DFT results

WOs2 (space group I4/mmm); PBE; mass density 20.87 g/cm³; decomposition energy (negative if stable) 164 meV per atom; cohesive energy (E_coh) 8.29 eV atom⁻¹; N(EF) 1.09 per eV per atom
manganese zirconium tungsten iodide Mn₂ZrW₂I₁₄ (space group No. 1); r2SCAN; mass density 5.37 g/cm³; decomposition energy (negative if stable) 73 meV per atom; cohesive energy (E_coh) 2.96 eV atom⁻¹